Simulation summary

Formula; Symmetry; Method; Result
K4Mn2O7; C2/m; r2SCAN+U shifted to the HSE06 gap; "n(0) 1.81; clamped-ion dielectric permittivity ε(∞) 3.28; index of refraction n for 589 nm light 1.87; Δn(λ → ∞) 0.152; birefringence (λ = 589 nm) 0.169; Vd 17"
In2(O2)F6; Fmmm; r2SCAN+rVV10; "valence band effective density of states Nv at 300 K 2.8e+21 cm^-3; energy separation to the next valence band of the same spin 0.00 eV; E_VBM − E_VBM(opposite spin) 2.75 eV"
BiCuMo2O8; P1; r2SCAN meta-GGA; "elastic tensor component C44 53.4 GPa; elastic tensor component C55 49.8 GPa; elastic tensor component C66 48.3 GPa; elastic tensor component C14 13.2 GPa; elastic tensor component C15 14.5 GPa; elastic tensor component C16 -8.3 GPa"
Ti4Sb3; I-43d; r2SCAN meta-GGA; "average Ti Bader charge 1.10 e; average Sb Bader charge -1.46 e"